r2SCAN+rVV10 run on bond-switching model of amorphous SiO₂ at normal density, one He atom, at one cell's lowest site, centred 2.93 Å from the nearest atom of the undisturbed glass, closest contact He to O 2.94 Å, at rest (remark: the glass is a bond-switching model) finished: maximum guest harmonic frequency in the frozen-host approximation = 130 cm⁻¹, 2nd highest harmonic frequency from the guest-only partial Hessian = 60 cm⁻¹